Computed values

the Y-Cu compound YCu₂ [Imma, No. 74] (geometry optimized with r2SCAN) was studied in RPA, where its cohesive energy equals 3.82 eV/atom.